First-principles data

Within rev-vdW-DF2, the reaction Ru(CH2CHCH2)2(cod)* → Ru(CH2CHCH2)(cod)* + CH2CHCH2* on Ru(0001) precovered with 10.1 H per nm² (1.59 nm² cell, cod: 1,5-cyclooctadiene) (remark: this method missed its lab check on clean surfaces' barriers; the search may have missed a lower arrangement of the layer) is found to have a barrier height from the adsorbed reactant to the transition state of 0.66 eV.

the reaction HCOOH* → HCOO* + H* on Ir(111) precovered with 1.9 (Cp) per nm² (1.61 nm² cell) was studied in optB88-vdW//rev-vdW-DF2 (remark: the same calculation in rev-vdW-DF2 missed its lab check on clean surfaces' barriers; the layer has a lower arrangement that the search missed), where its barrier height from the adsorbed reactant to the transition state equals 0.14 eV and its activation energy of the reverse reaction from the separately adsorbed products equals 0.89 eV.